r²SCAN predicts that the neutral cadmium vacancy (site 6 of 6) in Cd6TeS3Se2 in Cm, #8 (36 atoms/cell) (remark: doubtful) has a total spin magnetic moment of the cell of 0.496 μ_B and a maximum atom-resolved spin moment of 0.104 μ_B.
PBEsol gives zinc substituting for aluminum (site 2 of 3) in GaAlN2 in P3m1, #156 (8.33% Zn-doped) (remark: doubtful: the moment doesn't fit the electron count, so bands are partly filled on this k-mesh) a total spin magnetic moment of the cell of 0.709 μ_B and a maximum atom-resolved spin moment of 0.137 μ_B.
PBEsol predicts that neutral hydrogen in an interstitial position in Ga3V3N8 in Pm, #6 (28 atoms/cell) has a total spin magnetic moment of the cell of 0.999 μ_B and a maximum atom-resolved spin moment of 0.436 μ_B.
LDA gives the neutral nitrogen vacancy in BN in Cmc2_1, #36 (32-atom simulation cell, +1% equibiaxial strain parallel to (11-20)) a total spin magnetic moment of the cell of 1 μ_B and a maximum atom-resolved spin moment of 0.172 μ_B.
r²SCAN predicts that the neutral copper vacancy in α-AgCuPO4 (28 atoms/cell) has a total spin magnetic moment of the cell of 3 μ_B and a maximum atom-resolved spin moment of 0.701 μ_B.
revPBE+D3 gives the neutral zinc vacancy (site 3 of 3) in 6H-ZnS (36 atoms/cell) (remark: doubtful) a total spin magnetic moment of the cell of 0.183 μ_B and a maximum atom-resolved spin moment of 0.047 μ_B.
PBEsol+D3(BJ) predicts that the neutral magnesium vacancy (site 2 of 3) in Mg5ZnO6 in C2/m, #12 (36 atoms/cell) has a total spin magnetic moment of the cell of 2 μ_B and a maximum atom-resolved spin moment of 0.293 μ_B.
revPBE gives the neutral aluminum vacancy (4-fold site) in Al4SnO8 in C2/m, #12 (26 atoms/cell) a total spin magnetic moment of the cell of 3 μ_B and a maximum atom-resolved spin moment of 0.534 μ_B.